Computed values

We ran LDA on aluminum vanadium oxide (AlVO4) [F-43m] and found that its computed bandgap is 3.40 eV.

When Zr3S5Te [P3m1] (at 1.5 GPa) is calculated with optPBE-vdW, the mean atomic volume is 23.7 Å³/atom.